Calculated properties

Tl₃BSe₃ in #11 / DD-RSH-CAM with spin-orbit coupling / theoretical DD-RSH-CAM Eg(min. direct) − Eg(fundamental): 0.16 eV